When the reaction O-H* + Ru(EtCp)2 → O-Ru(EtCp)* + EtCpH (Ru(EtCp)2 = bis(ethylcyclopentadienyl)ruthenium) at a full inhibitor layer of benzotriazole (bound by benzotriazole + OH* → C6H4N3* + H2O; 2.1 per nm²) on amorphous SiO2 with 4.1 OH/nm² (slab cell with a surface area of 1.45 nm²) is calculated with r2SCAN+rVV10 (remark: not checked against measurements; an unconfirmed saddle; one patch of a glass that a learned potential made; the slab has a lower form), the saddle-point energy relative to the isolated reactants is 1.44 eV and the transition-state energy relative to the adsorbed state is 2.49 eV.